Q: What does r2SCAN give for YNiP [P63/mmc]?
A: The mean density of states in a window of roughly ±0.4 eV centred on E_F is 0.442 states/eV per atom.